{"compound": "non-crystalline SiO2 with 4.1 surface OH groups per square nanometer", "system": "reaction O-H* + Ru(EtCp)2 → O-Ru(EtCp)* + EtCpH (Ru(EtCp)2 = bis(ethylcyclopentadienyl)ruthenium) at a full inhibitor layer of 1,3-dimethylimidazol-2-ylidene (bound by IMe + H* → C5H9N2*; 0.7 per nm²), 1.45 nm² cell, gas at 10 Pa", "method": "transition-state theory on ωB97M-V//r2SCAN+rVV10", "remark": "not checked against measurements; one patch of a glass that a learned potential made; the slab has a lower form; with estimated vibrations", "log10(k_des/s⁻¹) of the gaseous product at 250 °C": 5.2}